Computed values

tetragonal BaTiO3(001) thin film (space group P4mm) with palladium (001) top and bottom electrodes shorted together, 17 cation planes thick, ending in BaO, fcc Pd strained to fit the film, abrupt single-domain model
functional: TASK on r2SCAN+rVV10 geometries
remark: the same calculation in r2SCAN+rVV10 missed its lab check; includes any change in the interface's bonding
electron barrier with polarization pointing away from the electrode minus that with it pointing toward the electrode: 0.38 eV

VN/o-ZrO2/VN stack in short circuit ((001)-oriented Pca2_1 film, V-terminated (111) electrodes), single-domain slab with 8 cation planes, rock-salt-structured VN strained to match it, abrupt contacts, P = 0 for cubic fluorite
functional: LDA on r2SCAN+rVV10 geometries
remark: the same calculation in r2SCAN+rVV10 missed its lab check; the electrode is strained by up to 5.0%; includes any change in the interface's bonding
electron barrier with polarization pointing away from the electrode minus that with it pointing toward the electrode: -0.20 eV

a shorted capacitor of polar (Pca21) ZrO2 (001) between Mo(110) electrodes, 8 cation planes thick, bcc Mo strained to fit the film, abrupt single-domain model, polarization counted from cubic fluorite
functional: PBEsol on r2SCAN+rVV10 geometries
remark: the same calculation in r2SCAN+rVV10 missed its lab check; includes any change in the interface's bonding
electron barrier with polarization pointing away from the electrode minus that with it pointing toward the electrode: 0.19 eV

shorted metal-ferroelectric-metal structure of Pca2_1 Hf0.5Zr0.5O2(111) with Ru(0001) as top and bottom electrodes, 6 cation planes thick, ordered alloy, hcp Ru strained to fit the film, abrupt single-domain model, polarization counted from cubic fluorite, with 1/4 O added for each outermost cation at its top interface, at the bottom electrode
functional: RPBE on r2SCAN+rVV10 geometries
remark: the same calculation in r2SCAN+rVV10 missed its lab check; includes any change in the interface's bonding
electron barrier with polarization pointing away from the electrode minus that with it pointing toward the electrode: -0.19 eV

short-circuited metal-insulator-metal stack (metal: Al(111), insulator: wurtzite Al0.67Sc0.33N(0001)), 8 cation planes thick, ordered alloy with zigzag chains of the rarer cation, fcc Al strained to fit the film, abrupt single-domain model, with 1/3 O added for each outermost cation at its top interface, at the bottom electrode
functional: RPBE on r2SCAN+rVV10 geometries
remark: the same calculation in r2SCAN+rVV10 missed its lab check; an electrode reconstructed; includes any change in the interface's bonding
electron barrier with polarization pointing away from the electrode minus that with it pointing toward the electrode: -0.08 eV

tetragonal (P4mm) BaTiO3(001) sandwiched between NiO2-terminated LaNiO3(001) electrodes under short-circuit conditions, film: 17 cation layers, termination: BaO, electrodes: LaNiO3 (cubic perovskite) strained to the film, model: abrupt single-domain
functional: LDA on r2SCAN+rVV10 geometries
remark: the same calculation in r2SCAN+rVV10 missed its lab check; sensitive to spin; a band edge is near the Fermi level in r2SCAN+rVV10, so carriers may spill into the film; includes any change in the interface's bonding
electron barrier with polarization pointing away from the electrode minus that with it pointing toward the electrode: 0.50 eV

(001)-oriented ferroelectric BaTiO3 film (P4mm) sandwiched between short-circuited iridium-terminated IrAl(001) electrodes, 16 cation planes thick, ending in TiO2 below and BaO above, CsCl-type IrAl strained to fit the film, abrupt single-domain model, at the top electrode
functional: LDA on r2SCAN+rVV10 geometries
remark: the same calculation in r2SCAN+rVV10 missed its lab check; the electrode is strained by up to 6.2%; a band edge may be pinned at the Fermi level; carriers spilled into the film in r2SCAN+rVV10, so barriers and fields reflect a pinned band edge, not the interface; includes any change in the interface's bonding
electron barrier with polarization pointing away from the electrode minus that with it pointing toward the electrode: -0.77 eV

wurtzite-phase AlN(0001) film with top and bottom TiN(110) electrodes shorted together, 8 cation layers thick, rock-salt TiN strained to match the film, abrupt interfaces, single domain
functional: PBEsol on r2SCAN+rVV10 geometries
remark: the same calculation in r2SCAN+rVV10 missed its lab check; the electrode is strained by up to 6.0%; includes any change in the interface's bonding
electron barrier with polarization pointing away from the electrode minus that with it pointing toward the electrode: 1.38 eV

wurtzite-structured GaN(0001) thin film with nitrogen-terminated WN(0001) top and bottom electrodes shorted together, monodomain ferroelectric 8 cation layers thick, NiAs-type WN constrained to its in-plane lattice, abrupt interfaces
functional: LDA on r2SCAN+rVV10 geometries
remark: the same calculation in r2SCAN+rVV10 missed its lab check; an electrode reconstructed; includes any change in the interface's bonding
electron barrier with polarization pointing away from the electrode minus that with it pointing toward the electrode: -0.06 eV

short-circuited NbN(111)/AlN(0001)/NbN(111) capacitor with a wurtzite film and N-terminated electrodes, 8 cation layers thick, rock-salt NbN strained to match the film, abrupt interfaces, single domain
functional: LDA on r2SCAN+rVV10 geometries
remark: the same calculation in r2SCAN+rVV10 missed its lab check; an electrode reconstructed; includes any change in the interface's bonding
electron barrier with polarization pointing away from the electrode minus that with it pointing toward the electrode: 0.83 eV

a shorted capacitor of polar (Pca21) ZrO2 (001) between SrO-ended SrVO3(001) electrodes, 8 cation planes thick, cubic perovskite SrVO3 strained to fit the film, abrupt single-domain model, polarization counted from cubic fluorite
functional: RPBE on r2SCAN+rVV10 geometries
remark: the same calculation in r2SCAN+rVV10 missed its lab check; the electrode is strained by up to 6.3%; sensitive to spin; includes any change in the interface's bonding
electron barrier with polarization pointing away from the electrode minus that with it pointing toward the electrode: -0.24 eV

a shorted capacitor of tetragonal (P4mm) PbTiO3 (001) between Ag(001) electrodes, 17 cation planes thick, ending in PbO, fcc Ag strained to fit the film, abrupt single-domain model
functional: r2SCAN+rVV10
remark: this method missed its lab check; the electrode is strained by up to 5.0%; sensitive to the k-mesh; a band edge is near the Fermi level in r2SCAN+rVV10, so carriers may spill into the film; includes any change in the interface's bonding
electron barrier with polarization pointing away from the electrode minus that with it pointing toward the electrode: 1.43 eV
ΔφBn on switching P from pointing toward the electrode to pointing away from it, scaled to the thick-film limit: 2.17 eV
effective screening length: 0.105 Å

shorted metal-ferroelectric-metal structure of Pca2_1 Hf0.5Zr0.5O2(001) with Al(111) as top and bottom electrodes, ferroelectric: ordered alloy, 8 cation layers, single domain, electrodes: FCC Al strained to the ferroelectric, interfaces: abrupt, polarization reference: cubic fluorite
functional: RPBE on r2SCAN+rVV10 geometries
remark: the same calculation in r2SCAN+rVV10 missed its lab check; the electrode is strained by up to 6.9%; includes any change in the interface's bonding
electron barrier with polarization pointing away from the electrode minus that with it pointing toward the electrode: -0.01 eV

tetragonal BaTiO3(001) thin film (space group P4mm) with iron (001) top and bottom electrodes shorted together, 17 cation layers, BaO-terminated, bcc Fe strained to match the film, abrupt interfaces, single domain
functional: r2SCAN+rVV10
remark: this method missed its lab check; sensitive to the k-mesh; carriers spilled into the film in r2SCAN+rVV10, so barriers and fields reflect a pinned band edge, not the interface; includes any change in the interface's bonding
electron barrier with polarization pointing away from the electrode minus that with it pointing toward the electrode: -0.03 eV
ΔφBn on switching P from pointing toward the electrode to pointing away from it, scaled to the thick-film limit: -0.04 eV
effective screening length: -0.005 Å

tetragonal PbZr0.5Ti0.5O3(001) thin film (space group P4mm) with aluminum (001) top and bottom electrodes shorted together, 17 cation planes thick, ending in PbO, ordered alloy, fcc Al strained to fit the film, abrupt single-domain model
functional: PBEsol with a finer k-mesh on r2SCAN+rVV10 geometries
remark: the same calculation in r2SCAN+rVV10 missed its lab check; an electrode reconstructed; includes any change in the interface's bonding
electron barrier with polarization pointing away from the electrode minus that with it pointing toward the electrode: 0.63 eV

a shorted capacitor of wurtzite Ga0.67Sc0.33N (0001) between Ta-ended TaN(111) electrodes, 8 cation planes thick, ordered alloy with zigzag chains of the rarer cation, rock-salt TaN strained to fit the film, single domain
functional: r2SCAN+rVV10
remark: this method missed its lab check; the electrode is strained by up to 6.5%; an interface reacted; includes any change in the interface's bonding
electron barrier with polarization pointing away from the electrode minus that with it pointing toward the electrode: 0.70 eV
ΔφBn on switching P from pointing toward the electrode to pointing away from it, scaled to the thick-film limit: 0.74 eV
effective screening length: 0.028 Å

short-circuited CoSi2(111)/AlN(0001)/CoSi2(111) capacitor with a wurtzite film and Si-terminated electrodes, 8 cation layers in the film, CoSi2 (CaF2 prototype) strained to the film's in-plane lattice, sharp-interface monodomain model
functional: LDA on r2SCAN+rVV10 geometries
remark: the same calculation in r2SCAN+rVV10 missed its lab check; an electrode reconstructed; includes any change in the interface's bonding
electron barrier with polarization pointing away from the electrode minus that with it pointing toward the electrode: -0.43 eV

short-circuited metal-insulator-metal stack (metal: Pt(001), insulator: wurtzite Al0.67Sc0.33N(0001)), tFE = 8 cation layers, ordered alloy (minority-cation zigzag chains), Pt (fcc) strained to the FE, abrupt interfaces, single domain
functional: r2SCAN+rVV10
remark: this method missed its lab check; the electrode is strained by up to 5.8%; includes any change in the interface's bonding
electron barrier with polarization pointing away from the electrode minus that with it pointing toward the electrode: -0.20 eV
ΔφBn on switching P from pointing toward the electrode to pointing away from it, scaled to the thick-film limit: -0.20 eV
effective screening length: -0.008 Å

shorted metal-ferroelectric-metal structure of Pca2_1 Hf0.5Zr0.5O2(001) with Mo(110) as top and bottom electrodes, 10 cation layers thick, ordered alloy, bcc Mo strained to match the film, abrupt interfaces, single domain, polarization referenced to cubic fluorite
functional: PBEsol on r2SCAN+rVV10 geometries
remark: the same calculation in r2SCAN+rVV10 missed its lab check; includes any change in the interface's bonding
electron barrier with polarization pointing away from the electrode minus that with it pointing toward the electrode: 0.19 eV

short-circuited IrAl(110)/HfO2(001)/IrAl(110) capacitor with a ferroelectric Pca2_1 film, single-domain film of 8 cation layers, sharp interfaces, IrAl (CsCl structure) strained to the film lattice, P relative to cubic fluorite
functional: PBEsol on r2SCAN+rVV10 geometries
remark: the same calculation in r2SCAN+rVV10 missed its lab check; sensitive to the k-mesh; includes any change in the interface's bonding
electron barrier with polarization pointing away from the electrode minus that with it pointing toward the electrode: -0.01 eV

short-circuited Al(111)/HfO2(111)/Al(111) capacitor with the film in the ferroelectric Pca2_1 phase, single-domain slab with 6 cation planes, fcc aluminum strained to fit it, atomically abrupt interfaces, polarization measured from the cubic fluorite structure
functional: PBEsol on r2SCAN+rVV10 geometries
remark: the same calculation in r2SCAN+rVV10 missed its lab check; includes any change in the interface's bonding
electron barrier with polarization pointing away from the electrode minus that with it pointing toward the electrode: -0.16 eV

short-circuited metal-insulator-metal stack (metal: Al(111), insulator: wurtzite Ga0.67Sc0.33N(0001)), 8 cation planes thick, ordered alloy with zigzag chains of the rarer cation, fcc Al strained to fit the film, single domain
functional: PBEsol with a finer k-mesh on r2SCAN+rVV10 geometries
remark: the same calculation in r2SCAN+rVV10 missed its lab check; an electrode reconstructed; an interface reacted; includes any change in the interface's bonding
electron barrier with polarization pointing away from the electrode minus that with it pointing toward the electrode: -0.17 eV

(001)-oriented ferroelectric PbTiO3 film (P4mm) sandwiched between short-circuited ruthenium-terminated RuAl(001) electrodes, tFE = 17 cation layers, TiO2-terminated, RuAl (CsCl type) strained to the FE lattice, sharp interfaces, single domain
functional: LDA on r2SCAN+rVV10 geometries
remark: the same calculation in r2SCAN+rVV10 missed its lab check; the electrode is strained by up to 8.0%; carriers spilled into the film in r2SCAN+rVV10, so barriers and fields reflect a pinned band edge, not the interface; includes any change in the interface's bonding
electron barrier with polarization pointing away from the electrode minus that with it pointing toward the electrode: 0.72 eV

tetragonal (P4mm) PbZr0.5Ti0.5O3(001) sandwiched between NiO2-terminated LaNiO3(001) electrodes under short-circuit conditions, 17 cation planes thick, ending in PbO, ordered alloy, cubic perovskite LaNiO3 strained to fit the film, abrupt single-domain model
functional: LDA on r2SCAN+rVV10 geometries
remark: the same calculation in r2SCAN+rVV10 missed its lab check; the electrode is strained by up to 5.1%; sensitive to spin; carriers spilled into the film in r2SCAN+rVV10, so barriers and fields reflect a pinned band edge, not the interface; includes any change in the interface's bonding
electron barrier with polarization pointing away from the electrode minus that with it pointing toward the electrode: 1.03 eV